Simulation summary

With r²SCAN+rVV10, we obtain for the reaction Ti-O + NH3 → Ti-NH2 + H-O of one molecule with one Ti-O bond in amorphous SrTiO3 (at one 1.92 Å bond picked as typical, with the attacked Ti bonded to 5 O, and the leaving O to 3 Ti and 2 Sr at angles of 84°, 92°, 102° and 114° to the bond, at the transition state) (remark: a learned potential made the glass; other bonds change too; the attacked bond doesn't fully break) a Bader effective charge of the Ti being attacked of 2.23 e, a Bader charge of the leaving oxygen of -1.27 e, a Bader charge on the N atom of the molecule of -1.45 e and a net Bader charge on the transferring H of 0.55 e. With r²SCAN+rVV10, we obtain for the reaction Ti-O + HCl → Ti-Cl + H-O of one molecule with one Ti-O bond in glassy TiO2 (at one 1.92 Å bond picked as typical, with the attacked Ti bonded to 6 O, and the leaving O to 3 Ti at angles of 102° and 160° to the bond, before the molecule comes) (remark: a learned potential made the glass) a Bader effective charge of the Ti being attacked of 2.32 e and a Bader charge of the leaving oxygen of -1.20 e.